First-principles data

Compound, Symmetry, System, Theory, Remark, Result
"dried amorphous SiO2, with strained, exposed Si and 1.4 free OH per nm²", -, "reaction O-H* + InMe3 → O-InMe2* + CH4 (first ligand exchange), 1.45 nm² surface cell", HSE06-D3(BJ)//r²SCAN+rVV10, "not checked against measurements; may bind too strongly, as part of the slab is held; one patch of a glass that a learned potential made", adsorption energy before reaction (negative if bound) -0.91 eV
4H-SiC, -, "V_C-Al_Si associate, 4H polytype, charge -1, on the C site with 4 Si at 1.88 to 1.90 Å and the Si site with 4 C at 1.88 to 1.89 Å, atom: Al with 3 C at 1.97 to 2.04 Å, part of the defect", HSE06 ΔSCF on r²SCAN geometries, "such values missed their lab check, which had only other elements; the ground state's spin is unsure", core-level Al 2p binding-energy shift (relative to Al on Si's site at charge -1) 0.71 eV
clean (110) surface of molybdenum, -, "band of the rock of CH3 bonded to Ga (the lower in wavenumber of 2 such; one mode per cell) at the reacting site after the step GaMe3 → GaMe2* + Me*, 1.1 nm² supercell", DFT-PBEsol, such values missed their lab check in r2SCAN+rVV10; the product may have lower forms, harmonic wavenumber 668 cm-1
2H-AlN, -, "Ta_Al, charge -1, spin 3/2, about Cs symmetry, nucleus: N with 4 Al at 1.85 to 1.91 Å, 3.53 Å from the atom with the most spin", DD-PBE0 on HSE06 geometries, sensitive to the k-mesh, isotropic ¹⁴N hyperfine coupling a 12.2 MHz; axial ¹⁴N hyperfine coupling b (A∥ = a + 2b) 0.90 MHz; quadrupole coupling eQVzz/h of ¹⁴N -0.28 MHz; net spin on the atom (in its Voronoi cell) 0.076 electrons
amorphous indium zinc oxide with an atomic In:Zn ratio of 1:3, -, "O atom (bonded to 1 In and 3 Zn; 3.52 Å from the defect) at an O vacancy with one H 3.5 Å away (charge -1; as H on metal; the missing O was bonded to 1 In and 3 Zn; the metals nearest to the vacant site are Zn at 1.5 Å, Zn at 2.0 Å, Zn at 2.1 Å, In at 2.1 Å and In at 3.5 Å)", DFT-r2SCAN, "not checked against measurements; a learned potential made the glass; it may ionize in a larger cell; metals trap two of the electrons, and in HSE06 such forms are almost never as stable as charge +1; without the cell's charged background, about 0.2 eV higher per unit of positive charge; with the core hole its sign may differ", initial-state O 1s binding-energy shift (relative to its element's mean in the defect-free film) -0.14 eV; initial-state O 1s binding-energy shift (relative to the same atom without the defect) -0.05 eV
Sn dissolved interstitially in a-SiCN:H with 21% H, -, "net charge +1, mean of per-cell minimum-energy sites", DFT-r2SCAN, this method missed its lab check; the glass is a bond-switching model; the guest binds to a flaw of the glass in some cells; charge or spin leaves the guest in some cells, distance from Sn to its nearest atom 2.01 Å
hexagonal TiB2, #191, "Cr diffusion by exchange with a vacancy, on the Ti sublattice, in a pair with one Ti vacancy", RPBE on r²SCAN geometries, -, magnetic moment of Cr (in the lowest state) 0.25 μB
β-Si3N4, P63/m, "interstitial Rh, charge +2, spin 1/2, about Ci symmetry, nucleus: Rh with 6 N at 2.29 to 2.49 Å, part of the defect and with the most spin", r²SCAN on HSE06 geometries, -, net spin on the atom (in its Voronoi cell) 0.776 electrons
unimolecular decomposition [Y(OAc)3]⁺ → Y(OAc)2 + [OAc]⁺ (rearranged) in the gas phase, -, -, ωB97M-V//ωB97X-D3(BJ), not checked against measurements, dissociation energy at 0 K 4.05 eV
amorphous form of Ga2O3, -, "O atom (bonded to 3 Ga; 2.98 Å from the defect) at an O vacancy (charge +2; the missing O was bonded to 3 Ga; nearest metals Ga at 1.6 Å, Ga at 2.1 Å, Ga at 2.2 Å, Ga at 3.1 Å and Ga at 3.3 Å)", HSE06 on r²SCAN geometries, such values missed their lab check; a learned potential made the glass; includes a lasting rearrangement of the glass, quadrupole coupling C_Q of ¹⁷O 6.02 MHz
zircon-type HfSiO4, -, "Ti_Hf-N_O associate, charge -1, atom: Ti with 1 N at 1.83 Å and 7 O at 2.08 to 2.49 Å, part of the defect", DFT-r2SCAN, -, Bader charge of Ti (ground state) 2.28 e
near-interface In vacancy at Al2O3 on In-terminated InP(001), -, "IF 1, upper cation-terminated (001) InP face against Al2O3, depth 0.2 Å in InP, NN: 3 O, 2 P", DFT-r2SCAN, one site in one model; shallow levels aren't counted; the defect moves or rebonds away from this site; includes a wider rearrangement of the stack, stable charge with the Fermi level at the VBM of InP 1 e; stable charge with the Fermi level at the CBM of InP -3 e
amorphous indium gallium oxide with an atomic In:Ga ratio of 3:1, -, "In atom (bonded to 5 O at 2.12 to 2.20 Å), pristine structure from quench run 5", DFT-r2SCAN, "such values missed their lab check, which had only other elements; a learned potential made the glass", quadrupole coupling C_Q of ¹¹⁵In 251 MHz; field-gradient asymmetry η 0.51
monoclinic ZrO2, #14, "Zr_i, spin-polarized, total moment 1 μB at charge state +3 and 0 μB at charge state +2", HISS, the host also self-traps holes; such values missed their lab check, vertical emission energy if radiative (hole capture at charge +2) 3.55 eV; vertical photoionization energy (hole release from charge +3) 5.16 eV
CH3Br adsorbed on Si/Ti-terminated C54-TiSi2(131) (axes a < b < c), -, -, rev-vdW-DF2, this method missed its lab check on binding energies, harmonic free energy of adsorption at 10 Pa (200 °C) 0.13 eV; harmonic free energy of adsorption at 10 Pa (300 °C) 0.35 eV; harmonic free energy of adsorption at 10 Pa (400 °C) 0.57 eV
an O vacancy with added F near the interface of amorphous ZrO2 on amorphous Al2O3, -, 0.1 Å into the amorphous Al2O3 from interface 1, DFT-r2SCAN, one site in one model; not checked against measurements, binding energy (positive if bound) relative to a free F atom (charge +1 before and after) 7.35 eV; binding energy (positive if bound) relative to a free F atom (charge 0 before and after) 6.20 eV; binding energy (positive if bound) relative to a free F atom (Fermi level at the CBM of amorphous ZrO2) 6.20 eV